Computed values

According to RPBE on r2SCAN+rVV10 geometries, one Cs atom on free-standing graphene with a four-atom hole (one C and its three neighbours) (remark: the same calculation in r2SCAN+rVV10 missed its lab check) has a binding strength at the deepest site, measured from the isolated atom (positive if bound) of 2.51 eV, a transition-state energy for penetration relative to the free atom of 5.04 eV, an energy at the most stable site relative to an adatom on the pristine sheet of -1.42 eV and a transition-state energy for passing through the sheet, relative to an adatom on the pristine sheet of 6.14 eV.
At the r2SCAN+rVV10 level, single Sb atom on free-standing graphene with a C monovacancy (activated state for permeation through the membrane) shows an atom-to-midplane distance of the sheet of 0.21 Å, a Bader partial charge of antimony of 1.54 e, a d_min(Sb–C) of 1.88 Å and a deformation energy of the sheet of 3.82 eV.
At the PBE0-D3(BJ)//ωB97X-D3(BJ) level, the gas-phase ion-pair formation e⁻ + SiF2(OH) → SiF2⁺ + OH⁻ + e⁻ (remark: not checked against measurements) shows a thermochemical threshold at 0 K of 12.49 eV.
According to rev-vdW-DF2, the TiSi(210) slab with one N atom substituted at the Ti site 0.8 Å below its Si/Ti-terminated surface (axes b < c < a, N relaxes off the site) (remark: this method missed its lab check on pure metals) has an E_subst for N replacing Ti, with μ(N) = E(NH3, gas) − (3/2)E(H2, gas) and μ(Ti) = E(solid Ti) per atom of 3.03 eV and a segregation energy ΔE_seg referenced to a like site 5.1 Å beneath the surface (negative values favour this site) of -0.67 eV.
At the PBEsol on r2SCAN+rVV10 geometries level, an isolated HfO2(111) slab of 5 cation planes constructed from the rhombohedral R3 phase (indexed on a 5.1 × 5.1 × 5.1 Å cell, at +1.5% biaxial strain, bare, faces named by its polarization as cut) (remark: not checked against measurements; the film left that phase as it relaxed, and what it became depends on the search) shows a (E_slab − N·E_bulk)/(2A), with E_bulk at the same strain as the slab of 0.938 J/m^2, a formation energy from unstrained monoclinic (P21/c) bulk of 475.4 meV per cation and a difference in vacuum energy level, positively poled face minus negatively poled face of -1.92 eV.
According to B2GP-PLYP-D3(BJ)//ωB97X-D3(BJ), the RuH2(PF3)2 + PF3 dissociation channel of the isolated RuH2(PF3)3 molecule (remark: not checked against measurements) has a bond dissociation energy D_0 of 2.00 eV.
According to DFT-r2SCAN, Pca2₁ Hf0.5Zr0.5O2 with 6.25% Ge on the cation sites (single-domain (001) epitaxial film at +1% in-plane biaxial strain, single Hf15Zr15Ge2O64 SQS, 1 ∥ long axis, 3 ∥ polarization defined relative to the fluorite phase) (remark: not checked against measurements) has a clamped-film piezoelectric coefficient d33,f along the film normal of -6.12 pm/V.
At the r2SCAN ΔSCF level, a Ga atom (neighbours O at 1.78, 1.89 and 1.90 Å; H at 1.58 Å; nearest metal Zn at 3.07 Å; 1.58 Å from the defect) at an O vacancy holding one H (charge -1; as H on metal; the missing O was bonded to 1 In, 2 Ga and 1 Zn; nearest metals Ga at 1.8 Å, In at 2.5 Å, Ga at 2.5 Å, Zn at 2.7 Å and Zn at 2.9 Å) in InGaZnO4 in a low-density amorphous state at 5.53 g/cm³ (remark: not checked against measurements; a learned potential made the glass; it may ionize in a larger cell; metals trap two of the electrons, and in HSE06 such forms are almost never as stable as charge +1; includes a lasting rearrangement of the glass; without the cell's charged background, about 0.2 eV higher per unit of positive charge) shows a Ga 2p binding energy relative to the average for gallium in the defect-free film of -0.33 eV.